{"formula": "tetragonal MgMnAu2", "sg": "P4/mmm", "xc": "r2SCAN", "net magnetic moment [μB per atom]": 0.00}
{"formula": "triclinic AgMn(IO3)3", "sg": "P-1", "xc": "r2SCAN+rVV10", "net magnetic moment [μB per atom]": 0.00}
{"formula": "monoclinic RbAgCuBr6", "sg": "Cm", "xc": "r2SCAN+rVV10", "net magnetic moment [μB per atom]": 0.00}
{"formula": "Zr6SnBi", "sg": "Pm-3", "xc": "r2SCAN", "net magnetic moment [μB per atom]": 0.04}
{"formula": "orthorhombic Cu3MnS4", "sg": "Pmn21", "xc": "r2SCAN", "net magnetic moment [μB per atom]": 0.25}
{"formula": "monoclinic K2CoCl2F2", "sg": "C2/m", "xc": "r2SCAN+U", "net magnetic moment [μB per atom]": 0.43}
{"formula": "triclinic Ca2FeAl2Si4BO16", "sg": "P-1", "xc": "r2SCAN+U", "net magnetic moment [μB per atom]": 0.19}
{"formula": "cubic NaTl2CrF6", "sg": "Fm-3m", "xc": "r2SCAN+U", "net magnetic moment [μB per atom]": 0.30}
{"formula": "SnV3O9", "sg": "Cc", "xc": "r2SCAN+U", "net magnetic moment [μB per atom]": 0.08}
{"formula": "triclinic AgS2O7", "sg": "P-1", "xc": "r2SCAN", "net magnetic moment [μB per atom]": 0.00}
{"formula": "orthorhombic V6Mo5Mn", "sg": "Immm", "xc": "r2SCAN", "net magnetic moment [μB per atom]": 0.00}
{"formula": "orthorhombic Ti2Ni5Ir", "sg": "Pbam", "xc": "r2SCAN", "net magnetic moment [μB per atom]": 0.05}
{"formula": "orthorhombic KLiPu2O4", "sg": "Cmcm", "xc": "r2SCAN+U", "net magnetic moment [μB per atom]": 1.25}
{"formula": "MnCu8", "sg": "I4/mmm", "xc": "r2SCAN", "net magnetic moment [μB per atom]": 0.00}
{"formula": "tetragonal MoPt", "sg": "P4/mmm", "xc": "r2SCAN", "net magnetic moment [μB per atom]": 0.00}
{"formula": "tetragonal YNi2RhB", "sg": "P4/mmm", "xc": "r2SCAN", "net magnetic moment [μB per atom]": 0.00}
{"formula": "orthorhombic PuI2Br", "sg": "Immm", "xc": "r2SCAN+rVV10", "net magnetic moment [μB per atom]": 1.25}
{"formula": "cubic Co13Ni16", "sg": "I-43m", "xc": "r2SCAN", "net magnetic moment [μB per atom]": 1.22}
{"formula": "tetragonal LaNiRuP2", "sg": "I-4m2", "xc": "r2SCAN", "net magnetic moment [μB per atom]": 0.11}
{"formula": "tetragonal Ba3YMg4", "sg": "P4/mmm", "xc": "r2SCAN", "net magnetic moment [μB per atom]": 0.02}
{"formula": "orthorhombic PuTaN3", "sg": "Pnma", "xc": "r2SCAN", "net magnetic moment [μB per atom]": 0.00}
{"formula": "orthorhombic CoCu14Ga", "sg": "Amm2", "xc": "r2SCAN", "net magnetic moment [μB per atom]": 0.00}
{"formula": "hexagonal Mn2Ge", "sg": "P63/mmc", "xc": "r2SCAN", "net magnetic moment [μB per atom]": 0.00}
{"formula": "monoclinic NaCu(SO4)2", "sg": "C2/m", "xc": "r2SCAN", "net magnetic moment [μB per atom]": 0.00}